AlCl3 adsorbed on the Al/Sc-terminated Al3Sc(111) surface by RPBE//rev-vdW-DF2 (remark: the same calculation in rev-vdW-DF2 missed its lab check on binding energies) -> harmonic free energy of adsorption at 10 Pa (200 °C) 0.29 eV, harmonic free energy of adsorption at 10 Pa (300 °C) 0.53 eV, harmonic free energy of adsorption at 10 Pa (400 °C) 0.76 eV